DFT results

| Compound | Symmetry | Functional | Result |
|---|---|---|---|
| La₄GaCBi | Cmcm | r²SCAN | electrons per atom (filled shells, La 5d) 1.9; electrons per atom (filled shells, La 4f) 0.2; band centre from the Fermi level (filled shells, La 4f) -1.39 eV; electrons per atom (filled shells, Ga 4s) 1.3; band centre from the Fermi level (filled shells, Ga 4s) -5.51 eV; electrons per atom (filled shells, Ga 4p) 2.4 |
| Au3Sb2 | C2/c | r²SCAN | electrons per atom (filled shells, Au 5d) 9.7; band centre from the Fermi level (filled shells, Au 5d) -4.68 eV; electrons per atom (filled shells, Sb 5s) 1.8; band centre from the Fermi level (filled shells, Sb 5s) -9.41 eV; electrons per atom (filled shells, Sb 5p) 3.4; band centre from the Fermi level (filled shells, Sb 5p) -3.37 eV |
| SbAs | R3m | r²SCAN+rVV10 | electrons per atom (filled shells, Sb 5s) 1.8; band centre from the Fermi level (filled shells, Sb 5s) -9.35 eV; electrons per atom (filled shells, Sb 5p) 2.9; band centre from the Fermi level (filled shells, Sb 5p) -3.87 eV; electrons per atom (filled shells, As 4s) 1.8; band centre from the Fermi level (filled shells, As 4s) -11.18 eV |
| Zr₃Pt₂Ga₄ | C2/m | r²SCAN | electrons per atom (filled shells, Ga 4p) 2.3; band centre from the Fermi level (filled shells, Ga 4p) -3.53 eV |
| LiTl₃Zr₃S₈ | R3̄m | r²SCAN | electrons per atom (filled shells, Tl 6s) 1.8; band centre from the valence band top (filled shells, Tl 6s) -4.68 eV; electrons per atom (filled shells, Tl 6p) 0.9; electrons per atom (filled shells, Zr 4d) 2.6; electrons per atom (filled shells, S 3p) 4.7; band centre from the valence band top (filled shells, S 3p) -2.50 eV |
| Ba₄B₁₁O₂₀F | Cmc2₁ | r²SCAN | electrons per atom (filled shells, Ba 5p) 5.9; band centre from the valence band top (filled shells, Ba 5p) -10.52 eV; electrons per atom (filled shells, B 2p) 1.1; band centre from the valence band top (filled shells, B 2p) -5.18 eV; electrons per atom (filled shells, O 2p) 5.0; band centre from the valence band top (filled shells, O 2p) -3.03 eV |
| LaCe₂Cu₂Al₇ | R3̄m | r²SCAN | electrons per atom (filled shells, Ce 4f) 1.1; band centre from the Fermi level (filled shells, Ce 4f) -0.25 eV; electrons per atom (filled shells, Cu 3d) 9.7; band centre from the Fermi level (filled shells, Cu 3d) -3.58 eV; electrons per atom (filled shells, Al 3p) 2.2; band centre from the Fermi level (filled shells, Al 3p) -2.96 eV |
| Pt2Zn3Sn2 | P63/mmc | r²SCAN | electrons per atom (filled shells, Pt 5d) 9.2; band centre from the Fermi level (filled shells, Pt 5d) -3.91 eV; electrons per atom (filled shells, Zn 3d) 10; band centre from the Fermi level (filled shells, Zn 3d) -7.67 eV; electrons per atom (filled shells, Sn 5s) 1.5; band centre from the Fermi level (filled shells, Sn 5s) -7.69 eV |
| CuAg₁₄Au | Amm2 | r²SCAN | electrons per atom (filled shells, Cu 3d) 9.8; band centre from the Fermi level (filled shells, Cu 3d) -2.25 eV; electrons per atom (filled shells, Ag 4d) 9.9; band centre from the Fermi level (filled shells, Ag 4d) -4.75 eV; electrons per atom (filled shells, Au 5d) 9.8; band centre from the Fermi level (filled shells, Au 5d) -4.36 eV |
| Sr₃Ag₂In₄ | C2/m | r²SCAN | electrons per atom (filled shells, Ag 4d) 9.8; band centre from the Fermi level (filled shells, Ag 4d) -4.74 eV; electrons per atom (filled shells, In 5s) 1.4; band centre from the Fermi level (filled shells, In 5s) -5.35 eV; electrons per atom (filled shells, In 5p) 2.7; band centre from the Fermi level (filled shells, In 5p) -1.69 eV |
| Ba2RhPtBi4 | Amm2 | r²SCAN+rVV10 | electrons per atom (filled shells, Bi 6s) 1.8; band centre from the Fermi level (filled shells, Bi 6s) -11.14 eV; electrons per atom (filled shells, Bi 6p) 3.6; band centre from the Fermi level (filled shells, Bi 6p) -2.87 eV |
| Cs4Sn3Br10 | I4/mmm | r²SCAN+rVV10 | electrons per atom (filled shells, Cs 5p) 6.0; band centre from the valence band top (filled shells, Cs 5p) -9.29 eV; electrons per atom (filled shells, Sn 5s) 1.9; band centre from the valence band top (filled shells, Sn 5s) -6.28 eV; electrons per atom (filled shells, Sn 5p) 1.6; electrons per atom (filled shells, Br 4p) 5.5 |
| Ba₂InAlTe₅ | Cmc2₁ | r²SCAN+rVV10 | electrons per atom (filled shells, Ba 5p) 6.0; band centre from the valence band top (filled shells, Ba 5p) -12.88 eV; electrons per atom (filled shells, In 5s) 1.1; band centre from the valence band top (filled shells, In 5s) -5.48 eV; electrons per atom (filled shells, In 5p) 1.7; electrons per atom (filled shells, Al 3p) 1.8 |
| KCaMnBr5 | C2/c | r²SCAN+U+rVV10 | electrons per atom (filled shells, K 3p) 6.0; band centre from the valence band top (filled shells, K 3p) -12.04 eV; electrons per atom (filled shells, Mn 3d) 5.2; band centre from the valence band top (filled shells, Mn 3d) -2.78 eV; electrons per atom (filled shells, Br 4p) 5.7; band centre from the valence band top (filled shells, Br 4p) -1.33 eV |
| La5Sc4In4 | I4/m | r²SCAN | electrons per atom (filled shells, La 5d) 2.1; band centre from the Fermi level (filled shells, La 5d) -1.14 eV; electrons per atom (filled shells, La 4f) 0.1; band centre from the Fermi level (filled shells, La 4f) -0.75 eV; electrons per atom (filled shells, Sc 3d) 1.7; band centre from the Fermi level (filled shells, Sc 3d) -1.04 eV |
| Sc₂Ni₉In | R3̄m | r²SCAN | electrons per atom (filled shells, In 5p) 2.5; band centre from the Fermi level (filled shells, In 5p) -4.03 eV |